| compound | case | functional | remark | bond-averaged O–Ag ICOHP for added O with 5-fold Ag coordination and at least one bonded Ag more than 0.6 Å above it [eV] | bond order (ICOBI) averaged over the bonds from added O to its Ag neighbours (5 bonded, one or more over 0.6 Å higher than the O) |
|---|---|---|---|---|---|
| Ag(100) + 9.0 O/nm² (adsorbed on the bare surface) | 1.33 nm² surface cell | r²SCAN+rVV10 | a rebuilt layer, which a real surface needn't reach; from a provisional projection | -1.38 | 0.21 |